Computed values

PbSiC2 (space group R3m)
functional: r²SCAN+rVV10
enthalpy of formation: 0.95 eV atom⁻¹

CuAg6Bi2 (space group P-62m)
functional: SG4
enthalpy of formation: 0.13 eV atom⁻¹

TaSnS3Se (space group Pm)
functional: r2SCAN
remark: doubtful: it includes the strain energy of another functional's geometry
enthalpy of formation: -0.76 eV atom⁻¹

C10H8ClN3 (space group P-1)
functional: mBEEF
remark: doubtful: it includes the strain energy of another functional's geometry
enthalpy of formation: -0.07 eV atom⁻¹

Sb4Te3 (space group R-3m)
functional: MS-B86bl
enthalpy of formation: -0.08 eV atom⁻¹

Mg5Zn (space group Amm2)
functional: WC
remark: doubtful: it includes the strain energy of another functional's geometry
enthalpy of formation: 0.00 eV atom⁻¹

Mn3CP (space group Cmcm)
functional: PBEsol
enthalpy of formation: -0.34 eV atom⁻¹

LiAgPb2S3 (space group Cm)
functional: PET-MAD-S 1.6 (machine-learned potential)
enthalpy of formation: -0.73 eV atom⁻¹

AuRh7 (space group Fm-3m)
functional: SCAN
remark: doubtful: it includes the strain energy of another functional's geometry
enthalpy of formation: 0.12 eV atom⁻¹

Co2NiIn (space group P4/mmm)
functional: MACE-MPA-0 (machine-learned potential)
remark: doubtful: it relaxed to a cell whose proportions differ from the given one's by over 8%
enthalpy of formation: 0.16 eV atom⁻¹

Li2ReBr6 (space group P-31m)
functional: r²SCAN+rVV10
remark: not the ground state
enthalpy of formation: -1.23 eV atom⁻¹

Ti3VFe4 (space group P4/mmm)
functional: RPA@r²SCAN
remark: doubtful: it includes the strain energy of another functional's geometry
enthalpy of formation: -0.27 eV atom⁻¹